Si, doped with 10^19.4 cm⁻³ Ga, grown at 1200 °C with 10^−1.5 bar of hydrogen, annealed at 650 °C was studied in HSE (25% exact exchange in Si, 33% in Ge), where its acceptor ionization energy EA equals 0.0513 eV.

AlGaPS [#164] was studied in optB86b-vdW, where its calculated energy band gap equals 1.11 eV.